r²SCAN predicts that an interstitial N2 molecule in amorphous In-Zn oxide (In:Zn = 1:5) (charge 0, as an N2 molecule, with N bonded to no metal, and N bonded to Zn at 2.23 Å) (remark: a learned potential made the glass) has a N-N bond length of 1.096 Å, a highest harmonic wavenumber of the defect's atoms, with the host held of 2353 cm-1 and a mean Bader charge of that N of -0.05 e.